crystal, space group, theory, DOS within ~0.2 eV of EF [states/eV per atom], average electron speed at the Fermi level [10⁵ m/s]
WMo, Cmmm, PBEsol, 0.536, 7.745